DFT results

bare RuAl(110) surface, surface Ru atom (bonded to 6 Al and 4 Ru, and to I of the adsorbate; 0.1 Å above the adsorbate-free surface's top heavy atom; one of 4 alike) beside intact adsorbed SiI4, at a coverage of 1.00/nm²
functional: r2SCAN ΔSCF on r2SCAN+rVV10 geometries
remark: its lab check passed, but had no case like this; at best metastable, as a reacted form is lower
Ru 3d5/2 core-level shift with respect to the substrate line: -0.03 eV
Ru 3d5/2 CLS in the initial-state approximation, relative to the substrate peak: 0.10 eV
final-state contribution to the Ru 3d5/2 core-level shift relative to the substrate peak: -0.13 eV